Computed values

Task: estimate the PBE result for Ce$_{5}$Fe$_{2}$B$_{6}$ in R$\bar{3}$m.
Answer: formation energy -0.45 eV/atom